Computed values

Crystal  Symmetry  Case  Theory  Remark  Surface formation energy [J/m²]
Ca2Pd  P-62m  (11-20) surface  r²SCAN  -  0.58
Ni₂IrPt (10-11)  R-3m, no. 166  -  r²SCAN  -  2.34
brannerite-type MgV₂O₆ (20-1)  -  -  r²SCAN  -  0.81
Tl₂GeO₃ (11-1)  C2/c, no. 15  -  r²SCAN  -  0.24
Co4Ge3As  Pm  (10-1) surface  r²SCAN  -  1.63
SrPt₂As₂ (103)  I4/mmm, no. 139  -  r²SCAN  perhaps lowered by a distortion  0.42
Li₂O (110)  P4₂/mnm, no. 136  -  r²SCAN  -  0.76
Ba₃Fe₂TiO₈ (101)  P4/mmm, no. 123  -  r2SCAN+U  -  0.97
Ca₄HfTi₃O₁₂ (101)  P2₁/c, no. 14  -  r²SCAN  -  1.25
B2 ZrCo (110)  Pm-3m, no. 221  -  r²SCAN  -  2.00
LuAlF₆ (10-11)  R-3, no. 148  -  r²SCAN  -  1.02
Ba5Tl3O  P4/nmm  (001) surface  r²SCAN  -  0.24
LaWN₃ (02-21)  R3c, no. 161  -  r²SCAN  -  1.46
Cr2B9P13  P3m1  (01-11) surface, no spin  r²SCAN  may be polar  2.18
KRhGa2  P4/nmm  (001) surface  r2SCAN+rVV10  -  0.19
MgZn₄O₅ (010)  Pna2₁, no. 33  -  r²SCAN  -  1.19
ThP₂O₇ (010)  P2₁, no. 4  -  r²SCAN  -  0.74
LiBeSb  P63mc  (10-10) surface  r2SCAN+rVV10  -  0.82
KY2CuS4  Cmcm  (001) surface  r²SCAN  -  0.55
BaScHf₂N₄ (001)  P4/nmm, no. 129  -  r²SCAN  -  0.55
B2S3  Cm  (010) surface  r2SCAN+rVV10  -  0.32
Pd3Ga2Sn4  P-3m1  (0001) surface  r²SCAN  -  0.46
Pd₅Au₄In (010)  Cmmm, no. 65  -  r²SCAN  -  1.13
Ag₄CrSn₃Te₈ (02-21)  R-3m, no. 166  -  r²SCAN  -  0.37
TaI₃Br (40-3)  C2/m, no. 12  -  r²SCAN  -  0.04
Zr₃Ti₃W₄Se₁₇S₃ (0001)  P3, no. 143  -  r2SCAN+rVV10  -  0.15
TiTaN2  P63/mmc  (10-12) surface  r²SCAN  -  2.02
Mn₂FeAl (110)  Imm2, no. 44  -  r²SCAN  -  2.16
HfNb3Se2  C2/m  (001) surface  r2SCAN+rVV10  -  0.98
Ca4ScGa2AlO10  P21/c  (011) surface  PBEsol  -  1.25
Ti₅O (20-1)  C2/c, no. 15  -  r²SCAN  -  2.33
CaPaF₆ (100)  Fm-3m, no. 225  -  r²SCAN  may be polar  0.90